L12 MnPt$_3$, biaxially strained by +2% in the (111) plane, cell otherwise fixed
functional: MACE-MPA-0 (machine-learned potential)
strain energy E$_s$: 18.91 meV/atom
average in-plane stress (tensile positive): 9.294 GPa

CuAgZnGeS$_4$ (space group I$\bar{4}$, tetragonal), sheared by +2.25% between the [110] and [001] axes
functional: PBEsol
strain energy E$_s$: 1.178 meV/atom
shear stress τ: 0.861 GPa